First-principles data

Q: What does harmonic transition-state theory on r2SCAN+rVV10//rev-vdW-DF2 give for the bond-breaking step CH3OH* → CH3O* + H* on fluorine-precovered iridium (111), 13.6 F nm⁻² (supercell area of 1.03 nm²) (remark: the same calculation in rev-vdW-DF2 missed its lab check on clean surfaces' barriers; any barrier to entering the layer is left out)?
A: The log₁₀ of the reaction probability per gas-surface collision at 300 °C, without blocking by the layer is 0.0.

Q: What does harmonic transition-state theory on r2SCAN+rVV10//rev-vdW-DF2 give for the reaction Ru(C6H6)(chd)* → Ru(cyclo[CCHCHCHCHCH])(chd)* + H* on Ru(0001) precovered with 10.1 H per nm² (1.59 nm² cell, chd: 1,3-cyclohexadiene) (remark: the same calculation in rev-vdW-DF2 missed its lab check on clean surfaces' barriers; the search may have missed a lower arrangement of the layer; any barrier to entering the layer is left out; may be too fast, as any rise to the separated fragments isn't counted)?
A: The log₁₀ of the reaction probability per gas-surface collision at 300 °C, without blocking by the layer is 0.0.

Task: estimate the harmonic transition-state theory on r2SCAN+rVV10//rev-vdW-DF2 result for the surface reaction SiH4(ad) → SiH3(ad) + H(ad) on the Si termination of C54-TiSi2(111) in the presence of 8.8 preadsorbed Br atoms per nm² (supercell area of 1.36 nm²) (remark: the same calculation in rev-vdW-DF2 missed its lab check on clean surfaces' barriers; the layer has a lower arrangement that the search missed; the barrier may be too high, as the path starts above the reactants' lowest state; the surface itself rearranges; counts from the reactant's rearranged layer; the top may be too high, as its layer is in a higher form than the reactant's; the search may have missed a lower arrangement of the layer; may include a further rebuilding of the surface; the layer is metastable).
Answer: log₁₀ of the reaction probability per gas-surface collision at 300 °C, without blocking by the layer -11.1

Task: estimate the harmonic transition-state theory on RPBE//rev-vdW-DF2 result for the loss of one O atom from adsorbed MoO2Br2 to the Mo(110) surface, leaving MoOBr2* and O*, at an oxygen precoverage of 6.2 atoms per nm² (supercell area of 1.12 nm²) (remark: the layer rearranges into a higher form than its reference, and a lower one may exist; may be too fast, as any rise to the separated fragments isn't counted).
Answer: log₁₀ of the reaction probability per gas-surface collision at 300 °C, without blocking by the layer 0.0

Task: estimate the harmonic transition-state theory on RPBE//rev-vdW-DF2 result for the reaction AlH3(N(CH3)3)* → AlH2(N(CH3)3)* + H* on Al/Ni-terminated NiAl(110) precovered with 8.5 CO per nm² (supercell area of 0.94 nm²) (remark: the saddle has no imaginary mode on a rigid slab; the layer rearranges into a higher form than its reference, and a lower one may exist; may be too fast, as any rise to the separated fragments isn't counted).
Answer: log₁₀ of the reaction probability per gas-surface collision at 300 °C, without blocking by the layer -18.4

Task: estimate the harmonic transition-state theory on r2SCAN+rVV10//rev-vdW-DF2 result for the dissociation step O2(ad) → 2 O(ad) on tetragonal MoSi2(112) with Si termination and 12.1 × 10¹⁴ preadsorbed O atoms per cm² (supercell area of 1.24 nm²) (remark: the same calculation in rev-vdW-DF2 missed its lab check on clean surfaces' barriers; the layer has a lower arrangement that the search missed; the surface itself rearranges; the layer rearranges into a higher form than its reference, and a lower one may exist; may include a further rebuilding of the surface; the path may rise further; any barrier to entering the layer is left out; only an estimate, as no saddle converged).
Answer: log₁₀ of the reaction probability per gas-surface collision at 300 °C, without blocking by the layer 0.0

Q: What does harmonic transition-state theory on optB88-vdW//rev-vdW-DF2 give for the reaction Rh(acac)(cod)* → Rh(CH3C(O)CHC(CH2)O)(cod)* + H* on Rh(111) precovered with 5.1 H per nm² (1.57 nm² cell, acac: acetylacetonate, cod: 1,5-cyclooctadiene) (remark: the same calculation in rev-vdW-DF2 missed its lab check on clean surfaces' barriers; any barrier to entering the layer is left out; may be too fast, as any rise to the separated fragments isn't counted)?
A: The log₁₀ of the reaction probability per gas-surface collision at 300 °C, without blocking by the layer is 0.0.

Task: estimate the harmonic transition-state theory on RPBE//rev-vdW-DF2 result for the reaction Cu(hfac)(vtms)* → Cu(CF3C(O)CC(CF3)O)(vtms)* + H* on Al-terminated θ-CuAl2(001) precovered with 15.9 Al per nm² (1.83 nm² cell, hfac: hexafluoroacetylacetonate, vtms: vinyltrimethylsilane, SiC5H12) (remark: the barrier may be far too high, as the path may not begin at the reactant's lowest pose; may be too fast, as any rise to the separated fragments isn't counted).
Answer: log10 of the reactive sticking coefficient at 300 °C -17.7